Computed values

low-cristobalite SiO$_2$(101) (single-silanol coverage: 4.9 nm⁻²), band of the Si-O stretch of O bonded to Hf and Si (mixed with the Hf-O stretch of O bonded to Hf and Si; one mode per cell) at the reacting site before the step O-HfBr3* + H → O-HfBr2* + HBr (earlier: HfBr4 binds at O-H and loses Br as HBr), computational cell 1.6 nm² in area / rev-vdW-DF2 / mean length of the stretching bonds 1.632 Å